Computed values

compound & symmetry & system & theory & result & experiment \\
\hline
Fe7Ni3 intermetallic & C2/m & nitrogen interstitial & r2SCAN & binding energy (BE) of one additional N atom -0.54 eV; relaxation volume of one N interstitial 7.5 Å^3; change in total magnetic moment of the cell on adding one N atom -1.08 μB & - \\
Y3Al4 intermetallic & Immm & elements: metals & PBEsol & energy cost of the most favourable interchange of two atoms of different species 1.74 eV & - \\
BiPt2O4 & I41/a & - & HSE06 with spin-orbit coupling & spin–orbit lowering of the HSE06 gap Eg 0.00 eV & - \\
pyrochlore Ho2O7Sn2 & - & - & r2SCAN & D_calc 8.11 g/cc; E_compound − E_competing phases -57 meV/atom & - \\
CdAs2 & I4122 & - & G0W0 with spin-orbit coupling & calculated energy gap 0.94 eV & band gap = 1.0 eV (298 K) \\
Ba2CoO6Te & C2/m & - & r2SCAN+U & bulk modulus B 119 GPa & - \\
D022 TiAl3 & I4/mmm & (112) surface & r2SCAN & r²SCAN adsorption energy E_ads of molecularly adsorbed H2O -0.72 eV & - \\
I16LuO80Pr15 & C2 & - & r2SCAN & enthalpy of formation -1.56 eV atom⁻¹ & - \\